{"formula": "LaPaO4 (01-12)", "sg": "R-3m", "xc": "r2SCAN", "surface energy γ [J m⁻²]": 0.84}
{"formula": "ZrNiSn (101)", "sg": "Pnma", "xc": "r2SCAN", "surface energy γ [J m⁻²]": 1.33}
{"formula": "HfTi2N2", "sg": "Immm", "case": "(010) surface", "xc": "r2SCAN", "surface energy γ [J m⁻²]": 1.94}
{"formula": "LaYI2Cl4", "sg": "Amm2", "case": "(010) surface", "xc": "r2SCAN", "surface energy γ [J m⁻²]": 0.35}
{"formula": "HfTi2 (20-21)", "sg": "P6/mmm", "xc": "r2SCAN", "surface energy γ [J m⁻²]": 2.02}
{"formula": "Pb3Pt2Sn5O20 (010)", "sg": "Cmmm", "xc": "r2SCAN", "surface energy γ [J m⁻²]": 1.19}
{"formula": "Lu3Pd5 (100)", "sg": "Cmcm", "xc": "r2SCAN+rVV10", "surface energy γ [J m⁻²]": 1.73}
{"formula": "Zn3In2GaAs3Te3", "sg": "Pmm2", "case": "(001) surface", "xc": "r2SCAN+rVV10", "surface energy γ [J m⁻²]": 0.69}
{"formula": "HgIn2S4", "sg": "Fd-3m", "case": "(311) surface", "xc": "r2SCAN", "surface energy γ [J m⁻²]": 0.48}
{"formula": "Cu2GaAlTe4 (110)", "sg": "I-4", "xc": "r2SCAN", "surface energy γ [J m⁻²]": 0.38}
{"formula": "Cs2PbSe2 (100)", "sg": "P2_1/c", "xc": "r2SCAN+rVV10", "surface energy γ [J m⁻²]": 0.23}
{"formula": "BaIrAs2 (010)", "sg": "Cmcm", "xc": "PBEsol", "surface energy γ [J m⁻²]": 0.67}
{"formula": "Ga3Al4Sb7", "sg": "Imm2", "case": "(100) surface", "xc": "r2SCAN", "surface energy γ [J m⁻²]": 0.62}
{"formula": "dhcp La (0001)", "xc": "r2SCAN", "surface energy γ [J m⁻²]": 0.74}
{"formula": "Cu2ZnSe2 (100)", "sg": "P-4m2", "xc": "r2SCAN", "remark": "perhaps lowered by a distortion", "surface energy γ [J m⁻²]": 0.22}
{"formula": "Al3TaN4 (10-12)", "sg": "P6_3mc", "xc": "r2SCAN", "remark": "may be polar", "surface energy γ [J m⁻²]": 2.34}
{"formula": "Pt9As8 (111)", "sg": "Fm-3m", "xc": "r2SCAN+rVV10", "surface energy γ [J m⁻²]": 1.05}
{"formula": "Na15LiRh8F48 (10-11)", "sg": "P3", "xc": "r2SCAN", "surface energy γ [J m⁻²]": 0.31}
{"formula": "Tl2CuVSe4", "sg": "P2/c", "case": "(10-1) surface", "xc": "r2SCAN+rVV10", "surface energy γ [J m⁻²]": 0.27}
{"formula": "CsTiTa2S6 (11-24)", "sg": "P6_3/mcm", "xc": "r2SCAN", "remark": "perhaps lowered by a distortion", "surface energy γ [J m⁻²]": 0.33}
{"formula": "TiMo3C4 (01-12)", "sg": "R3m", "xc": "r2SCAN", "surface energy γ [J m⁻²]": 3.20}
{"formula": "LiPr2TaO6 (011)", "sg": "P2_1/c", "xc": "r2SCAN", "surface energy γ [J m⁻²]": 1.02}
{"formula": "IrPdGa2 (221)", "sg": "Fm-3m", "xc": "r2SCAN", "surface energy γ [J m⁻²]": 0.93}
{"formula": "MgZr4O9 (311)", "sg": "C2/m", "xc": "r2SCAN", "surface energy γ [J m⁻²]": 1.08}